- monoclinic HfO2 (P21/c), N on O's site next to Si on Hf's site, charge +3, at a 3-fold site of O, C1 symmetry, local vibrational mode: the only one: r²SCAN (remark: its lab check passed, but had no case like this) harmonic ¹⁴N → ¹⁵N isotope shift for the defect N atom -19.5 1/cm, isotopic shift Δν in the harmonic approximation (³⁰Si relative to ²⁸Si at the Si atom of the defect) -1.2 1/cm, Δω_harm (¹⁶O → ¹⁸O at an O site 1.42 Å from the defect N) -14.4 1/cm
- alpha-quartz SiO2 (P3221), C on Si's site next to interstitial Li, charge -1, C1 symmetry, local vibrational mode: the highest of 3, mainly a stretch of O-C: r²SCAN (remark: its lab check passed, but had no case like this) ¹²C→¹³C isotope shift of the harmonic frequency for the defect's C atom -15.8 1/cm, Δω_harm (¹⁶O → ¹⁸O at an O site 1.33 Å from the defect C) -31.6 1/cm
- Si (silicon), H-N pair (H_i–N_Si), charge 0, C3v symmetry, local vibrational mode: the highest of 3, mainly a stretch of Si-H: r²SCAN harmonic frequency shift on replacing the defect's hydrogen with deuterium -638.3 1/cm, harmonic isotopic frequency ratio ω_H/ωD (D substituted for the H atom of the defect) 1.393, ²⁸Si→³⁰Si isotope shift of the harmonic frequency for one Si atom 1.47 Å from the defect's H -2.2 1/cm
- 4H-SiC (P63mc), interstitial C, 4H polytype, charge -2, C1 symmetry, local vibrational mode: the highest of 2, an asymmetric C-C-Si stretch: r²SCAN ¹²C→¹³C isotope shift of the harmonic frequency for the defect's C atom -33.8 1/cm, ¹²C→¹³C isotope shift of the harmonic frequency for one C atom 1.47 Å from the defect's C -13.9 1/cm
- GaN (gallium nitride), H at an interstitial site, charge -1, C3v symmetry, local vibrational mode: the highest of 2, 2-fold degenerate: r²SCAN harmonic frequency shift on replacing the defect's hydrogen with deuterium -402.5 1/cm, harmonic isotopic frequency ratio ω_H/ωD (D substituted for the H atom of the defect) 1.380